tetragonal Pb2CdSnTe4 in P4mm, No. 99, (110) facet, 6.3 Å film
functional: DFT-PBEsol
E_vac − E_CBM: 4.10 eV